Computed values

Task: estimate the r2SCAN+rVV10 result for a (10-1)-oriented Al₇Pd₄Y₃ surface (space group C2/m, No. 12).
Answer: surface formation energy 1.61 J/m²

Q: What does DFT-HSE06 give for W₂Sr₃O₉ (space group C2/c, No. 15)?
A: The computed band gap is 4.45 eV.

Task: estimate the DFT-HSE06 result for Ta₁₆GaSc₁₅O₆₄ (space group C2, No. 5).
Answer: computed band gap in the presence of spin-orbit coupling 5.65 eV

Task: estimate the DFT-r2SCAN result for ditungsten carbide (space group P-31m, No. 162).
Answer: density ρ 16.85 g cm⁻³, formation energy ΔEcp relative to the most competing phases 127 meV atom⁻¹, cohesive energy Ec 7.84 eV/atom and total density of states (TDOS) at EF 0.54 per eV per atom
Experiment gives W2C (hexagonal close-packed, P63/mmc) a density of 17.2 g/cm³ (given as specific gravity). Experiment gives W2C (hexagonal) a cohesive energy of 8.44 eV per atom (atomization energy from thermochemical data at 298 K).

Q: What does DFT-HSE06 give for ScAgS₂ (space group R3m, No. 160)?
A: The computed min. direct gap is 3.00 eV and the computed band gap in the presence of spin-orbit coupling is 2.12 eV.

Q: What does DFT-r2SCAN give for Ti₃Sr₃O₈ (space group C2/m, No. 12)?
A: The volume is 12.9 Å³ per atom.

Task: estimate the r2SCAN+rVV10 result for In₅Ba₂As₅ (space group Pnma, No. 62).
Answer: bulk modulus K 47 GPa

Task: estimate the DFT-r2SCAN result for a (110)-oriented Ba₅Ru₂O₁₁ surface (space group C2/c, No. 15) (remark: perhaps lowered by a distortion).
Answer: surface formation energy 0.82 J/m²

Task: estimate the DFT-r2SCAN result for Rh₂ScLu (space group Fm-3m, No. 225).
Answer: density ρ 10.07 g cm⁻³, formation energy ΔEcp relative to the most competing phases 15 meV atom⁻¹, cohesive energy Ec 5.84 eV/atom and total density of states (TDOS) at EF 0.30 per eV per atom

Q: What does r2SCAN+rVV10 give for WYN₂ (space group P-1, No. 2)?
A: The volume is 11.7 Å³ per atom.

Task: estimate the r2SCAN+rVV10 result for Cs2AgHg2Br8 (space group C2/m).
Answer: largest atom-resolved magnetic moment 0.25 μ_B, magnetization 0.00 T and energy of the lowest non-ferromagnetic order relative to the ferromagnetic state -47 meV per magnetic atom

Q: What does DFT-r2SCAN give for FeCo3 (space group Pm-3m)?
A: The volume is 11.1 Å³ per atom.